Simulation summary

Formula & Space group & System & Method & Mean lattice thermal conductivity in grains of 20 nm at 300 K by the Boltzmann equation in r2SCAN+U, with one element's mass changed [W/(m K)] \\
\hline
CuBe$_{4}$O$_{4}$F & P-3m1, #164 & temperature: 300, grain: 20, mass of: F, mass: 59.0 & Boltzmann equation in r²SCAN+U, with F's mass set to 59 & 25.34 \\